First-principles data

In the lab, FeSbS (P21/c) shows a density of 6.978 g/cm³ (gudmundite, 298 K, X-ray diffraction). PBEsol gives monoclinic FeSbS [P21/c] a crystal density of 7.27 g cm⁻³. r2SCAN+rVV10 predicts that orthorhombic tellurium diiodide (TeI2) [Pbca] has a crystal density of 5.03 g cm⁻³, a formation energy with respect to competing phases of 61 meV per atom and an energy of cohesion of 1.85 eV atom⁻¹. PBE predicts that hexagonal Rh12As7 [P-6] has a crystal density of 10.38 g cm⁻³, a formation energy with respect to competing phases of 66 meV per atom, an energy of cohesion of 5.10 eV atom⁻¹ and a total DOS at the Fermi energy of 0.65 per eV per atom. r²SCAN gives ZrCo2Si2 [I4/mmm] a crystal density of 6.63 g cm⁻³, a formation energy with respect to competing phases of -60 meV per atom, an energy of cohesion of 5.64 eV atom⁻¹ and a total DOS at the Fermi energy of 0.41 per eV per atom. When CoB (Pnma) is measured, the density is 7.25 g/cm³ (291 K). PBE predicts that cubic cobalt monoboride (CoB) [P213] has a crystal density of 7.28 g cm⁻³, a formation energy with respect to competing phases of 275 meV per atom, an energy of cohesion of 5.76 eV atom⁻¹ and a total DOS at the Fermi energy of 0.47 per eV per atom. r2SCAN+U predicts that monoclinic Sr2FeRuO6 [C2/m] has a crystal density of 5.89 g cm⁻³ and a formation energy with respect to competing phases of -60 meV per atom. r²SCAN predicts that tetragonal CaTh2S4 [I-42d] has a crystal density of 6.74 g cm⁻³, an energy of cohesion of 5.84 eV atom⁻¹ and a total DOS at the Fermi energy of 0.747 per eV per atom. PBE predicts that orthorhombic Na5Hg3 [Pbam] has a crystal density of 5.30 g cm⁻³, a formation energy with respect to competing phases of 12 meV per atom, an energy of cohesion of 0.95 eV atom⁻¹ and a total DOS at the Fermi energy of 0.40 per eV per atom.